Calculated properties

rev-vdW-DF2 predicts that monoclinic Ga3InSe4 (No. 8) ((100) biaxial strain, ε = +0.8%) has a volume per atom of 26.4 Å³ per atom. DFT (PBE) predicts that orthorhombic Ti2SrCaO6 (No. 25) has a volume per atom of 12.3 Å³ per atom.